Computed values

Compound & Space group & Case & Theory & Mean atomic volume [Å³ per atom] \\
\hline
B3Ga4N6P & R3m & - & DFT-PBEsol & 9.9 \\
Pd3Pt2Si4 & P3m1 & - & BEEF-vdW & 16.6 \\
Cl6In2Zr & R-3 & - & rev-vdW-DF2 & 27.6 \\
Fe6Ge4Zr & R-3m & ferromagnetic alignment & DFT (LDA) & 12.4 \\